DFT results

ωB97X-D3(BJ) predicts that the gas-phase abstraction Rh(MeCp)(chd) + H → Rh(cyclo[CH2CHCHCHCHCH])(MeCp) + H2 (chd: 1,3-cyclohexadiene) has a reacting C-H bond length in reactant 1 of 1.11 Å, a Mayer bond order (MBO) of the reactive C–H bond in the first reactant of 0.94, a Rh partial charge in the first reactant (Hirshfeld scheme) of 0.33 e and a Hirshfeld (stockholder) charge on the carbon atom at the site of reaction in the first reactant of -0.08 e. ωB97X-D3(BJ) predicts that the gas-phase abstraction Ti(CH3)2Cp2 + O → Ti(CH2)(CH3)Cp2 + OH has a reacting C-H bond length in reactant 1 of 1.10 Å, a Mayer bond order (MBO) of the reactive C–H bond in the first reactant of 0.91, a Ti partial charge in the first reactant (Hirshfeld scheme) of 0.34 e and a Hirshfeld (stockholder) charge on the carbon atom at the site of reaction in the first reactant of -0.28 e.